Computed values

InGa5As2Sb4 (space group P3m1) by PET-MAD-S 1.6 (machine-learned potential) → wavenumber of the lowest-lying optical phonon at the Brillouin zone centre (negative if imaginary) 30.43 cm⁻¹